Calculated properties

PBEsol ΔSCF on r2SCAN+rVV10 geometries predicts that a surface Hf atom (bonded to 5 F and O, and to Cl of the adsorbate; 1.7 Å below the adsorbate-free surface's top heavy atom) beside reacted SiCl4 (split into Cl3Si (on O) and Cl (on Hf)) on F-terminated amorphous HfO$_{2}$ (6.7 F nm⁻²) (coverage 0.84 per nm²) (remark: its lab check passed, but had no case like this; one small patch, and a learned potential made the glass; the surface is metastable, as it has a lower form; its calibration, in a metal, may not carry over; other products may be lower; less sure for a transition metal in a compound) has a Hf 4f7/2 BE (vs. E$_{vac}$ of the adsorbate-free surface, one-point calibration to experiment) of 22.62 eV.